crystal	space group	system	theory	remark	Hf-177 isotropic HFCC [MHz]	axial part (A∥ − A_iso)/2 of the ¹⁷⁷Hf hyperfine tensor [MHz]
monoclinic HfO2	P21/c, no. 14	selenium-on-oxygen substitution (Se_O), charge +1, spin 1/2, on the O site with 3 Hf at a mean 2.08 Å, about C1 symmetry, nucleus: Hf with 6 O at 2.04 to 2.19 Å and 1 Se at 2.49 Å, 2.49 Å from the atom with the most spin	DD-PBE0 on HSE06 geometries	this charge is never the stable one; the isotropic part lacks core polarization	-13.3	-0.62